Calculated properties

- β-plumbous oxide: r2SCAN+rVV10 heat of formation -1.27 eV per atom [measured: formation enthalpy -217.8 kJ/mol (298.15 K, yellow form)]
- Ag2FeInO4 in P-3m1, No. 164: r2SCAN+U 1D u_rms(Ag) at 0 K 0.044 Å, 1D u_rms(Fe) at 0 K 0.042 Å, 1D u_rms(In) at 0 K 0.033 Å, 1D u_rms(O) at 0 K 0.054 Å
- Ag2AlBSe4 in I-4: DFT (r2SCAN) mass-specific isochoric heat capacity at 298 K 0.314 J/g·K
- CaRh2Sn in Fm-3m: DFT (r2SCAN) 1D u_rms(Ca) at 0 K 0.045 Å, 1D u_rms(Rh) at 0 K 0.038 Å, 1D u_rms(Sn) at 0 K 0.034 Å